According to rev-vdW-DF2//r2SCAN+rVV10, the reaction O-[C3H9Si]* + GaCl3 → O-GaCl2* + [C3H9Si]Cl at a full inhibitor layer of (dimethylamino)trimethylsilane (bound by SiMe3(NMe2) + H* → SiC3H9* + C2H7N; 2.5 per nm²) on OH-terminated amorphous HfO2 (6.7 OH nm⁻²) (1.19 nm² cell) (remark: not checked against measurements; one patch of a glass that a learned potential made) has an apparent barrier (transition state vs. separated reactants) of 0.24 eV, a transition-state energy relative to the adsorbed state of 1.79 eV, a reaction energy to the adsorbed products, relative to the separated reactants of -1.19 eV and a reaction energy including product desorption, relative to the separated reactants of -0.88 eV.
According to r2SCAN+rVV10, the reaction Ru(EtCp)2 → C14H17Ru* + H* (by C-H scission; Ru(EtCp)2 = bis(ethylcyclopentadienyl)ruthenium) at a full inhibitor layer of (dimethylamino)trimethylsilane (bound by SiMe3(NMe2) → SiC5H14N* + ½ H2; 2.2 per nm²) on clean ruthenium (10-10) surface (0.92 nm² cell) (remark: not checked against measurements; r2SCAN+rVV10's magnetism here may be an artefact) has an apparent barrier (transition state vs. separated reactants) of -0.28 eV, a shift of the transition-state energy by the inhibitor, inhibited less uninhibited surface, each at its best site of 3.21 eV and a reaction energy to the adsorbed products, relative to the separated reactants of -0.99 eV.
According to r2SCAN+rVV10, the reaction Mo(CO)6 → Mo(CO)5* + CO* at a full inhibitor layer of octylphosphonic acid (bound by OctPO3H2 → PC8H18O3* + ½ H2; 5.0 per nm²) on pristine (100) surface of TiN (1.78 nm² cell) (remark: not checked against measurements; a surface atom is drawn up, over an unknown barrier; from a constrained structure, not a true saddle) has an apparent barrier (transition state vs. separated reactants) of 5.01 eV, a transition-state energy relative to the adsorbed state of 5.56 eV and a shift of the transition-state energy by the inhibitor, inhibited less uninhibited surface, each at its best site of 6.10 eV.
At the optB88-vdW//r2SCAN+rVV10 level, the reaction MoF6 → MoF5* + F* at a full inhibitor layer of butanethiol (bound by BuSH → C4H9S* + ½ H2; 6.1 per nm²) on clean tungsten (110) surface (1.48 nm² cell) (remark: not checked against measurements; from a constrained structure, not a true saddle; other bonds change too; the inhibitors move aside, over an unknown barrier; the top may be a constrained point on the way into the layer) shows an apparent barrier (transition state vs. separated reactants) of 0.59 eV and a shift of the transition-state energy by the inhibitor, inhibited less uninhibited surface, each at its best site of 3.30 eV.
According to HSE06-D3(BJ)//r2SCAN+rVV10, the reaction N-[C6H12BO2]* + Hf(NMe2)4 → N-Hf(NMe2)3* + [C6H12BO2]NMe2 (Hf(NMe2)4 = tetrakis(dimethylamido)hafnium) at a full inhibitor layer of pinacolborane (bound by HBpin + H* → BC6H12O2* + H2; 1.7 per nm²), less one molecule per cell, on amorphous Si3N4 with surface densities of 4.3 NH2 and 4.3 NH per nm² (1.16 nm² cell) (remark: not checked against measurements; its edge-sharing tetrahedra may be unusually reactive; one patch of a glass that a learned potential made; the slab has a lower form) has an apparent barrier (transition state vs. separated reactants) of 1.22 eV, a reaction energy to the adsorbed products, relative to the separated reactants of 0.42 eV and a reaction energy including product desorption, relative to the separated reactants of -0.72 eV.
At the r2SCAN+rVV10 level, the reaction [C4H9O3P]H* + Ru(EtCp)2 → [C4H9O3P]Ru(EtCp)* + EtCpH (Ru(EtCp)2 = bis(ethylcyclopentadienyl)ruthenium) at a full inhibitor layer of butylphosphonic acid (bound by BuPO3H2 + OH* → PC4H10O3* + H2O; 3.4 per nm²) on native oxide of molybdenum, modeled as amorphous MoO3 with 4.1 OH per nm² (1.46 nm² cell) (remark: not checked against measurements; its electronic state is in doubt; may be too low, as electrons probably enter the slab's coarsely sampled conduction band; one patch of a glass that a learned potential made) shows an apparent barrier (transition state vs. separated reactants) of 1.81 eV, a transition-state energy relative to the adsorbed state of 2.57 eV and a reaction energy including product desorption, relative to the separated reactants of 2.28 eV.
According to ωB97M-V//r2SCAN+rVV10, the reaction O-[C3H9Si]* + CoCp(CO)2 → O-Co(CO)2* + [C3H9Si]C5H5 (CoCp(CO)2 = dicarbonyl(cyclopentadienyl)cobalt) at a full inhibitor layer of (dimethylamino)trimethylsilane (bound by SiMe3(NMe2) + H* → SiC3H9* + C2H7N; 2.8 per nm²), less one molecule per cell, on OH-terminated amorphous SiO2 (4.1 OH nm⁻²) (1.45 nm² cell) (remark: not checked against measurements; from a constrained structure, not a true saddle; one patch of a glass that a learned potential made; the slab has a lower form) has an apparent barrier (transition state vs. separated reactants) of 3.50 eV and a transition-state energy relative to the adsorbed state of 4.19 eV.
At the r2SCAN+rVV10 level, the reaction Ru(EtCp)2 → C14H17Ru* + H* (by C-H scission; Ru(EtCp)2 = bis(ethylcyclopentadienyl)ruthenium) at a full inhibitor layer of butanethiol (bound by BuSH → C4H9S* + ½ H2; 7.0 per nm²), less one molecule per cell, on clean rhodium (111) surface (0.99 nm² cell) (remark: not checked against measurements; a higher saddle may lie on the way; r2SCAN+rVV10's magnetism here may be an artefact; the reference layer relaxed to a lower form) shows an apparent barrier (transition state vs. separated reactants) of 2.94 eV, a transition-state energy relative to the adsorbed state of 3.65 eV and a shift of the transition-state energy by the inhibitor, inhibited less uninhibited surface, each at its best site of 4.80 eV.
According to rev-vdW-DF2//r2SCAN+rVV10, the reaction [C4H10O3Si]H* + Ru(EtCp)2 → [C4H10O3Si]Ru(EtCp)* + EtCpH (Ru(EtCp)2 = bis(ethylcyclopentadienyl)ruthenium) at a full inhibitor layer of butyltrihydroxysilane (bound by Si(nBu)(OH)3 → SiC4H11O3* + ½ H2; 5.4 per nm²), less one molecule per cell, on clean copper (111) surface (1.48 nm² cell) (remark: not checked against measurements; from a constrained structure, not a true saddle; the reference layer relaxed to a lower form) has an apparent barrier (transition state vs. separated reactants) of 4.33 eV and a transition-state energy relative to the adsorbed state of 4.82 eV.
At the rev-vdW-DF2//r2SCAN+rVV10 level, the reaction [C8H17O3P]H* + MoO2Cl2 → [C8H17O3P]MoOCl2(OH)* at a full inhibitor layer of octylphosphonic acid (bound by OctPO3H2 → PC8H18O3* + ½ H2; 5.9 per nm²), less one molecule per cell, on clean molybdenum (110) surface (1.54 nm² cell) (remark: not checked against measurements; an unconfirmed saddle; other bonds change too; the reference layer relaxed to a lower form) shows an apparent barrier (transition state vs. separated reactants) of 0.35 eV and a transition-state energy relative to the adsorbed state of 1.11 eV.
At the optB88-vdW//r2SCAN+rVV10 level, the reaction Ru(tmm)(CO)3 → C7H5O3Ru* + H* (by C-H scission, and then H2O leaves to the gas; Ru(tmm)(CO)3 = tricarbonyl(trimethylenemethane)ruthenium) at a full inhibitor layer of 3-hexyne (bound by hexyne + H* → C6H11*; 2.8 per nm²), less one molecule per cell, on wurtzite CoO(0001) with 5.7 bridging OH per nm² (a model of cobalt's native oxide) (1.40 nm² cell) (remark: not checked against measurements; from a constrained structure, not a true saddle; the highest top is that of the by-product's leaving; the true top may be higher; this method nearly closes the oxide's gap) shows an apparent barrier (transition state vs. separated reactants) of 1.04 eV, a transition-state energy relative to the adsorbed state of 1.85 eV and an energy of an earlier top, at which the bonds change (relative to the separated reactants) of 0.25 eV.
At the HSE06-D3(BJ)//r2SCAN+rVV10 level, the reaction C10H23Si* + H2 → C10H24Si + H* at a full inhibitor layer of (dimethylamino)dimethyl(octyl)silane (bound by SiMe2(nOct)(NMe2) + H* → SiC10H23* + C2H7N; 2.7 per nm²) on OH-terminated amorphous Al2O3 (7.2 OH nm⁻²) (1.11 nm² cell) (remark: r2SCAN+rVV10 missed its lab check on layers' densities and losses; a lower path may exist; crowded by its periodic images; one patch of a glass that a learned potential made; the slab has a lower form) shows an apparent barrier (transition state vs. separated reactants) of 2.22 eV.